We ran r²SCAN+rVV10 on HF-exposed β-Si3N4(0001) with 6.0 OH/nm² and 6.0 NH/nm², after 4.0 HF/nm² had adsorbed (1.50 nm² cell) (remark: a rebuilt layer, which a real surface needn't reach; from a provisional projection; the starting surface has a lower form) and found that its average Si-N back-bond ICOHP before surface modification (bonds that stay intact, surface Si that receives 1 added F) is -8.11 eV and its average Si-N back-bond ICOHP after surface modification (unbroken bonds, surface Si with 1 added F) is -8.40 eV.